Compound  Symmetry  Functional  Result
Sr3Ni2Si3  #63  DFT-r2SCAN  average Bader volume of Sr 20.1 Å³; average Bader volume of Ni 18.9 Å³; average Bader volume of Si 26.1 Å³
Hf5Mn4Rh  P4/mmm  DFT-r2SCAN  mean atomic volume 16.6 Å³/atom
MnPdRuO6  #15  r²SCAN+U  Bader partial charge averaged over Mn sites 1.91 e; Bader partial charge averaged over Pd sites 1.53 e; Bader partial charge averaged over Ru sites 2.11 e; Bader partial charge averaged over O sites -0.93 e
Cs2Mn(SO4)2·6H2O  #14  r²SCAN+U  11 component of the elastic stiffness tensor in Voigt notation 38.5 GPa; 12 component of the elastic stiffness tensor in Voigt notation 19.1 GPa; 13 component of the elastic stiffness tensor in Voigt notation 22.4 GPa; 22 component of the elastic stiffness tensor in Voigt notation 41.5 GPa; 23 component of the elastic stiffness tensor in Voigt notation 14.5 GPa; 33 component of the elastic stiffness tensor in Voigt notation 38.9 GPa